Computed values

Calculations on Mo3Ru2Cu3 in R32 with HISS yield a second-order elastic constant C33 of 326.2 GPa, a second-order elastic constant C44 of 69.46 GPa, a ν_VRH of 0.338, an isotropic aggregate VP of 5.737 km/s, a polycrystalline transverse sound velocity of 2.841 km/s and a Debye temperature (elastic) of 397.1 K.
With DFT-PBEsol, we obtain for MgCu2TiTe4 in #121 a second-order elastic constant C33 of 66.66 GPa, a second-order elastic constant C44 of 11.25 GPa, a ν_VRH of 0.400, an isotropic aggregate VP of 3.589 km/s, a polycrystalline transverse sound velocity of 1.464 km/s and a Debye temperature (elastic) of 162.5 K.
Calculations on ScAg5As in P4/mmm with DFT-PBEsol yield a second-order elastic constant C33 of 113.9 GPa, a second-order elastic constant C44 of 30.62 GPa, a ν_VRH of 0.388, an isotropic aggregate VP of 3.869 km/s, a polycrystalline transverse sound velocity of 1.653 km/s and a Debye temperature (elastic) of 209.8 K.
With DFT-PBEsol, we obtain for LaRu12B6 in R-3m a second-order elastic constant C33 of 407.4 GPa, a second-order elastic constant C44 of 115.8 GPa, a ν_VRH of 0.317, an isotropic aggregate VP of 6.439 km/s, a polycrystalline transverse sound velocity of 3.335 km/s and a Debye temperature (elastic) of 481.5 K.
With DFT-PBEsol, we obtain for Mg6SnAl in #123 (lattice fixed to that of Mg6GaAl) a second-order elastic constant C33 of 95.38 GPa, a ν_VRH of 0.295, an isotropic aggregate VP of 5.564 km/s, a polycrystalline transverse sound velocity of 2.999 km/s and a Debye temperature (elastic) of 365.1 K.
Calculations on Y2InC in #194 with DFT-r2SCAN yield a second-order elastic constant C33 of 152.4 GPa, a second-order elastic constant C44 of 34.83 GPa, a ν_VRH of 0.253, an isotropic aggregate VP of 4.845 km/s, a polycrystalline transverse sound velocity of 2.787 km/s and a Debye temperature (elastic) of 324.1 K.
With DFT-r2SCAN, we obtain for Ta4C3P in #166 a second-order elastic constant C33 of 460.5 GPa, a second-order elastic constant C44 of 133.1 GPa, a ν_VRH of 0.279, an isotropic aggregate VP of 5.999 km/s, a polycrystalline transverse sound velocity of 3.321 km/s and a Debye temperature (elastic) of 476.6 K.
Calculations on TiVCSi in P-3m1 with DFT-HSE06 yield a second-order elastic constant C33 of 389.5 GPa, a second-order elastic constant C44 of 191.2 GPa, a ν_VRH of 0.223, an isotropic aggregate VP of 8.976 km/s, a polycrystalline transverse sound velocity of 5.357 km/s and a Debye temperature (elastic) of 775.9 K.
With DFT-r2SCAN, we obtain for WNi8 in I4/mmm a second-order elastic constant C33 of 321.1 GPa, a second-order elastic constant C44 of 145.1 GPa, a ν_VRH of 0.323, an isotropic aggregate VP of 5.835 km/s, a polycrystalline transverse sound velocity of 2.984 km/s and a Debye temperature (elastic) of 448.4 K.
Calculations on NiAs-type chromium(II) sulfide in #194 (lattice fixed to that of TiS) with DFT-PBEsol yield a second-order elastic constant C33 of 184.6 GPa, a second-order elastic constant C44 of 72.11 GPa and a highest spin moment of any atom of 2.514 Bohr magnetons. Measurements on unstrained CrS (monoclinic, C2/c) find an ordered moment of 3.4 μB (for Cr, neutron diffraction).
Calculations on Ta4MgC2As in P-6m2 with DFT-r2SCAN yield a second-order elastic constant C33 of 262.8 GPa, a second-order elastic constant C44 of 120.7 GPa, a ν_VRH of 0.216, an isotropic aggregate VP of 5.079 km/s, a polycrystalline transverse sound velocity of 3.055 km/s and a Debye temperature (elastic) of 407.8 K.
Calculations on NbRu5Al4 in #123 with DFT-PBEsol yield a second-order elastic constant C33 of 367.4 GPa, a second-order elastic constant C44 of 114.5 GPa, a ν_VRH of 0.284, an isotropic aggregate VP of 6.613 km/s, a polycrystalline transverse sound velocity of 3.633 km/s and a Debye temperature (elastic) of 503.7 K.
With r2SCAN+rVV10, we obtain for Hf2TiS6 in #162 a second-order elastic constant C33 of 39.78 GPa, a second-order elastic constant C44 of 11.16 GPa and a ν_VRH of 0.218.
With DFT-HSE06, we obtain for Ca2AsH in #129 (lattice fixed to that of Ca2SbH) a second-order elastic constant C33 of 70.96 GPa, a second-order elastic constant C44 of 19.36 GPa and a ν_VRH of 0.237.
With HSE06+D3(BJ), we obtain for ZrS2 (zirconium disulfide) in #186 a second-order elastic constant C33 of 52.83 GPa, a second-order elastic constant C44 of 10.78 GPa and a ν_VRH of 0.248.
Calculations on HfMo6P4 in #187 with DFT-PBEsol yield a second-order elastic constant C33 of 341.1 GPa, a second-order elastic constant C44 of 114.8 GPa, a ν_VRH of 0.364, an isotropic aggregate VP of 6.162 km/s, a polycrystalline transverse sound velocity of 2.853 km/s and a Debye temperature (elastic) of 392.5 K.
With DFT-PBEsol, we obtain for MgMnCo2 in #166 (lattice fixed to that of MgMnRh2) (remark: doubtful) a second-order elastic constant C33 of 148.4 GPa, a second-order elastic constant C44 of 40.20 GPa, a highest spin moment of any atom of 3.189 Bohr magnetons, a ν_VRH of 0.215, an isotropic aggregate VP of 4.498 km/s and a polycrystalline transverse sound velocity of 2.709 km/s.
Calculations on LiAgGeN2 in #115 with DFT-PBEsol yield a second-order elastic constant C33 of 155.0 GPa, a second-order elastic constant C44 of 38.35 GPa, a ν_VRH of 0.285, an isotropic aggregate VP of 5.614 km/s, a polycrystalline transverse sound velocity of 3.080 km/s and a Debye temperature (elastic) of 448.4 K.
Calculations on RbIF in #139 with DFT-HSE06 yield a second-order elastic constant C33 of 56.50 GPa, a second-order elastic constant C44 of 1.53 GPa and a ν_VRH of 0.370.
Calculations on Na2ThSb2 in #164 with HSEsol yield a second-order elastic constant C33 of 78.83 GPa, a second-order elastic constant C44 of 22.80 GPa, a ν_VRH of 0.328, an isotropic aggregate VP of 3.913 km/s, a polycrystalline transverse sound velocity of 1.982 km/s and a Debye temperature (elastic) of 210.8 K.
Calculations on Mg2TaO3 in #164 with DFT-r2SCAN yield a second-order elastic constant C33 of 442.7 GPa, a second-order elastic constant C44 of 137.4 GPa, a ν_VRH of 0.251, an isotropic aggregate VP of 6.950 km/s, a polycrystalline transverse sound velocity of 4.006 km/s and a Debye temperature (elastic) of 621.0 K.
Calculations on ScAsO3 in #160 with PBEsol0+SOC yield a second-order elastic constant C33 of 101.6 GPa, a second-order elastic constant C44 of 26.58 GPa, a ν_VRH of 0.341, an isotropic aggregate VP of 6.064 km/s, a polycrystalline transverse sound velocity of 2.977 km/s and a Debye temperature (elastic) of 411.8 K.
Calculations on Nb3TiC2Ge2 in #156 with DFT-r2SCAN yield a second-order elastic constant C33 of 290.2 GPa, a second-order elastic constant C44 of 157.5 GPa, a ν_VRH of 0.297, an isotropic aggregate VP of 6.540 km/s, a polycrystalline transverse sound velocity of 3.516 km/s and a Debye temperature (elastic) of 483.9 K.
With DFT-PBEsol, we obtain for Pt3Se2 in R32 a second-order elastic constant C33 of 224.9 GPa, a second-order elastic constant C44 of 14.47 GPa, a ν_VRH of 0.404, an isotropic aggregate VP of 3.636 km/s, a polycrystalline transverse sound velocity of 1.459 km/s and a Debye temperature (elastic) of 186.1 K.
With DFT-r2SCAN, we obtain for Mg2LaBiO6 in R3 a second-order elastic constant C33 of 162.8 GPa, a second-order elastic constant C44 of 60.81 GPa, a ν_VRH of 0.268, an isotropic aggregate VP of 5.545 km/s, a polycrystalline transverse sound velocity of 3.121 km/s and a Debye temperature (elastic) of 444.7 K.
With DFT-r2SCAN, we obtain for HgMg2S2Se in #156 a second-order elastic constant C33 of 92.43 GPa, a second-order elastic constant C44 of 15.26 GPa, a ν_VRH of 0.357, an isotropic aggregate VP of 4.254 km/s, a polycrystalline transverse sound velocity of 2.006 km/s and a Debye temperature (elastic) of 230.3 K.
Calculations on FeO4 in #121 (lattice fixed to that of RuO4) with r2SCAN+D3(BJ) yield a second-order elastic constant C33 of 9.97 GPa, a second-order elastic constant C44 of 3.65 GPa and a ν_VRH of 0.186.
Calculations on NaMgBiI6 in #149 with DFT-r2SCAN yield a second-order elastic constant C33 of 20.21 GPa, a second-order elastic constant C44 of 5.55 GPa, a ν_VRH of 0.300, an isotropic aggregate VP of 2.305 km/s, a polycrystalline transverse sound velocity of 1.233 km/s and a Debye temperature (elastic) of 119.7 K.
With DFT-HSE06, we obtain for Rh2Cu3 in #166 a second-order elastic constant C33 of 285.1 GPa, a second-order elastic constant C44 of 62.12 GPa, a ν_VRH of 0.301, an isotropic aggregate VP of 5.283 km/s, a polycrystalline transverse sound velocity of 2.817 km/s and a Debye temperature (elastic) of 401.1 K.
Calculations on Sc4CoPd2Zn in R-3m with DFT-r2SCAN yield a second-order elastic constant C33 of 166.8 GPa, a second-order elastic constant C44 of 45.63 GPa, a ν_VRH of 0.326, an isotropic aggregate VP of 5.211 km/s, a polycrystalline transverse sound velocity of 2.647 km/s and a Debye temperature (elastic) of 341.4 K.
With DFT-r2SCAN, we obtain for VCrGaC in #164 a second-order elastic constant C33 of 343.5 GPa, a second-order elastic constant C44 of 157.9 GPa, a ν_VRH of 0.225, an isotropic aggregate VP of 7.472 km/s, a polycrystalline transverse sound velocity of 4.453 km/s and a Debye temperature (elastic) of 653.6 K.
Calculations on C40 tantalum digermanide with DFT-PBEsol yield a second-order elastic constant C33 of 425.0 GPa, a second-order elastic constant C44 of 107.9 GPa, a ν_VRH of 0.215, an isotropic aggregate VP of 5.311 km/s, a polycrystalline transverse sound velocity of 3.201 km/s and a Debye temperature (elastic) of 419.8 K.